Simulation summary

formula & symmetry & system & functional & result \\
\hline
MgZrPdZn & F-43m & - & WC & formation energy -0.50 eV per atom \\
VW$_{4}$Ge$_{3}$ & I4/mcm & -1.5% equibiaxial strain in (001) & r²SCAN & strain normal to the (001) plane 1.218 % \\